Computed values

a vacuum-separated HfO2 (110) slab containing 8 cation planes and constructed from the non-centrosymmetric orthorhombic structure (space group Pca2_1) (polarization along c, H2O adsorbed on both sides, 3 per side per 36 Å² surface cell) was studied in r2SCAN+rVV10 (remark: not checked against measurements), where its mean bond length of surface oxygen with 3 cation neighbours equals 2.09 Å, its ⟨q_Bader⟩ of surface O_3c equals -1.31 e, its mean d(M–OH) for surface OH bonded to 1 cation equals 2.09 Å, its average Bader charge per surface OH with 1 cation neighbor equals -0.69 e, its ⟨M–OH⟩ bond length for surface OH shared by 2 metal centers equals 2.16 Å and its average q_Bader of surface OH bound to 2 cations equals -0.69 e.

Within r2SCAN+rVV10, a vacuum-separated Hf0.5Zr0.5O2 (111) slab containing 5 cation planes and constructed from the non-centrosymmetric orthorhombic structure (space group Pca2_1) (Ps along c, interleaved Hf and Zr atomic layers, double-sided H2O adsorption, 3 per side per 45 Å² cell) (remark: not checked against measurements) is found to have a ⟨M–O⟩ bond length of 3-coordinated O at the positive polar (P⁺) termination of 2.12 Å, a ⟨q_Bader⟩ of O_3c at the positive polar surface of -1.32 e, a ⟨M–O⟩ bond length of 4-coordinated O at the positive polar (P⁺) termination of 2.20 Å, a ⟨q_Bader⟩ of O_4c at the positive polar surface of -1.35 e, a d_avg(OH–cation) for 1-coordinate OH at the positive polar surface of 2.09 Å and a mean Bader charge of OH ligands bound to 1 cation on the face at the positive end of the polarization of -0.69 e.

Within r2SCAN+rVV10, a vacuum-separated ZrO2 (011) slab containing 8 cation planes and constructed from the non-centrosymmetric orthorhombic structure (space group Pca2_1) (polar axis ∥ c, biaxial strain ε = +3%, uncapped, P+ and P− faces as in the as-cut film) (remark: not checked against measurements; the film left that phase as it relaxed, and what it became depends on the search) is found to have a ⟨M–O⟩ bond length of 3-coordinated O at the positive polar (P⁺) termination of 2.18 Å and a ⟨q_Bader⟩ of O_3c at the positive polar surface of -1.32 e.